crystal	symmetry	system	theory	remark	result
CuAl2	#140	free-standing (100) slab, 2.9 nm thick,, atomic layers: 29, termination: Al on both faces, as-cut spacing to next Al layer: 1.09 Å	RPBE on rescaled r2SCAN geometries	this method missed its lab check on elements' work functions	WF 4.39 eV
PtAl	#198	freestanding 0.87-nm-diameter nanowire oriented along the [100] direction, 20-atom Al10Pt10 repeat unit	PBEsol on rescaled r2SCAN geometries	this method missed its lab check on elements' work functions	WF 4.71 eV
Mo(100) surface carrying 15.2 adsorbed sulfur atoms per nm², with no termination before adsorption	-	0.79 nm² supercell	rev-vdW-DF2//r2SCAN+rVV10	a rebuilt layer, which a real surface needn't reach; r2SCAN+rVV10 missed its lab check on level shifts; r2SCAN+rVV10's magnetism here may be an artefact	work function (WF) 5.30 eV; change in work function from the unmodified surface 0.94 eV
Al	Fm-3m	free-standing 2.3 nm thick (111) film, 10 atomic layers	r2SCAN meta-GGA	this method missed its lab check on elements' work functions	WF 4.05 eV
Ru	P63/mmc	free-standing 1.07 nm thick (0001) film, 5 atomic layers, with 7.9 O atoms/nm² adsorbed in an ordered layer on the top face	r2SCAN meta-GGA	this method missed its lab check on elements' work functions	work function Φ averaged over both faces 5.38 eV
layer of adsorbed acetylacetonate ligands on the Al/Sc-terminated Al3Sc(111) surface	-	2.03 nm² cell, acac: acetylacetonate	rev-vdW-DF2	-	work function of the adsorbate-covered surface at 0.5 per nm² 3.85 eV; mean Bader partial charge summed over each adsorbate, at 0.5 adsorbates per square nanometer -1.36 e; work function of the adsorbate-covered surface at 1.0 per nm² 3.85 eV; mean Bader partial charge summed over each adsorbate, at 1.0 adsorbates per square nanometer -2.33 e; work function of the adsorbate-covered surface at 1.5 per nm² 3.66 eV; mean Bader partial charge summed over each adsorbate, at 1.5 adsorbates per square nanometer -2.39 e
pseudomorphic Fe on fcc Co(111)	-	1 monolayer	r2SCAN+rVV10	-	work function (WF) 5.11 eV; nearest-neighbour distance between first-layer atoms and substrate Co atoms 2.42 Å; Bader atomic charge averaged over the first layer 0.06 e; abs(ms) per atom in the topmost layer, Hirshfeld partitioning 2.80 μ_B; top-layer εd relative to EF -1.19 eV
NiSi2	Fm-3m	free-standing 1.66 nm diameter [100] nanowire, 90 atoms per repeat, as Ni30Si60	PBEsol on rescaled r2SCAN geometries	this method missed its lab check on elements' work functions	WF 4.73 eV
Cu (111), bare	-	inhibitor layer of butylamine (bound by BuNH2 → C4H10N* + ½ H2), surface cell area 1.48 nm², 0.7 molecules nm⁻²	r2SCAN+rVV10	-	surface work function 4.44 eV
an adlayer of PF3 on Ni-terminated δ-Ni2Si(100) (axes b < a < c)	-	1.05 nm² cell	rev-vdW-DF2	at best metastable in rev-vdW-DF2; a forced packing, past saturation	work function of the adsorbate-covered surface at 6.7 per nm² 5.55 eV; mean Bader partial charge summed over each adsorbate, at 6.7 adsorbates per square nanometer -0.01 e; work function of the adsorbate-covered surface at 7.6 per nm² 5.50 eV; mean Bader partial charge summed over each adsorbate, at 7.6 adsorbates per square nanometer -0.03 e
Cl/Pt(111) adlayer system with atomic Cl	-	supercell area of 1.29 nm²	rev-vdW-DF2	the surface itself rearranges; lies above a mixture of thinner and denser layers in rev-vdW-DF2	work function of the adsorbate-covered surface at 12.4 per nm² 6.36 eV; mean Bader partial charge summed over each adsorbate, at 12.4 adsorbates per square nanometer -0.22 e
adlayer of NH2 on Si-terminated PtSi(011) (axes b < a < c)	-	supercell area of 1.58 nm²	rev-vdW-DF2	the surface itself rearranges; lies above a mixture of thinner and denser layers in rev-vdW-DF2	work function of the adsorbate-covered surface at 7.0 per nm² 3.36 eV; mean Bader partial charge summed over each adsorbate, at 7.0 adsorbates per square nanometer -0.73 e; work function of the adsorbate-covered surface at 7.6 per nm² 3.09 eV; mean Bader partial charge summed over each adsorbate, at 7.6 adsorbates per square nanometer -0.73 e